First-principles data

Crystal & Functional & Length of the Ti-O bond to the dissociating ligand before dissociation [Å] & Total Mayer-Wiberg bond order to the leaving ligand & k_rel (relaxed force constant) of the bond undergoing dissociation [N/m] & Total Bader charge of the departing ligand in the reactant complex [e] & Electronic bond dissociation energy without fragment relaxation [kJ/mol] \\
\hline
gas-phase reaction TiCp(OtBu)3 → TiCp(OtBu)2 + OtBu & PBE0-D3(BJ) & 1.813 & 0.94 & 287 & -0.59 & 406 \\